compound  symmetry  theory  remark  excess enthalpy over a mechanical mixture of Cm GaB₅As₆ and Cm GaB₅Sb₆ [meV atom⁻¹]
monoclinic GaB₅Sb₅As  Cm  PBEsol  doubtful: it includes the strain energy of another functional's geometry  17.09